Compound	Symmetry	Functional	Enthalpy of formation [eV/atom]
KYZnTe3 (potassium yttrium zinc telluride)	Cmcm, #63	r2SCAN+rVV10	-1.27
RbCO3	C2/c, #15	r2SCAN meta-GGA	-1.54
Mg-Pd-Al compound MgPdAl	Imma, #74	r2SCAN meta-GGA	-0.65
Mg-In-Bi compound Mg3In2Bi	P4/mmm, #123	r2SCAN meta-GGA	-0.10
V2Cr4Al3C3 (vanadium chromium aluminum carbide)	C2/c, #15	r2SCAN meta-GGA	-0.28
Zn-Ga-Al compound Zn3GaAl	C2/m, #12	r2SCAN meta-GGA	0.11
Rb2NaC2O6	R-3m, #166	r2SCAN meta-GGA	-1.73
Ba-Rh-In-Sn compound Ba2Rh3InSn4	P-4m2, #115	r2SCAN meta-GGA	-0.57